First-principles data

Formula; Case; Functional; Remark; Transition level above valence band of ZnO (+2/0) [eV]
an O vacancy near the interface of amorphous Al2O3 on ZnO(11-20); 0.5 Å into the ZnO from interface 1; HISS; "one site in one model; the same calculation in HSE06 missed its lab check"; 2.74